DFT results

- CH3CCH on a tetragonal MoSi2(110) surface terminated by both Mo and Si atoms: RPBE//rev-vdW-DF2 (remark: the same calculation in rev-vdW-DF2 missed its lab check) ΔE_ads (negative for stable adsorption) -2.05 eV, E_form using CH4 gas and H2 gas as references 2.91 eV